1. Ni1 Si1 V1 (P6₃/mmc): SOGGA average volume per atom 12 Å3/atom
2. Cd2 S1 Se4 Zn3 (R3m): PBEsol wavenumber of the lowest-lying optical phonon at the Brillouin zone centre (negative if imaginary) 28.28 cm^-1
3. TaCo2Al (Fm-3m), -2.25% uniaxial strain along [110], other dimensions held: EAM (force field) strain energy 4.495 meV atom⁻¹, uniaxial stress σ (positive in tension) -4.819 GPa
4. Ba2Ga4Te3Se5 (Pm): PBEsol computed band gap 1.1 eV